DFT results

Compound & System & Theory & Remark & ⁷¹Ga QCC (C_Q) [MHz] \\
\hline
non-crystalline InGaZnO4 formed by cooling at 270 kelvin per picosecond & Ga atom (bonded to 4 O; 2.73 Å from the defect) at interstitial H (charge -1; as H on metal; nearest metals Zn at 1.7 Å, In at 2.0 Å, Zn at 2.1 Å, Ga at 2.7 Å and Ga at 3.4 Å) & HSE06 on r²SCAN geometries & such values missed their lab check; a learned potential made the glass; usually not the lowest form at this charge & -21.4 \\